DFT results

* Cs4Fe2O5 in C2/c: r²SCAN+U shear modulus μ 13.7 GPa, Young's modulus of elasticity 36.3 GPa, Poisson coefficient 0.33, mass density 4.83 g cm⁻³, B 35.1 GPa, elastic anisotropy (universal index) 1.8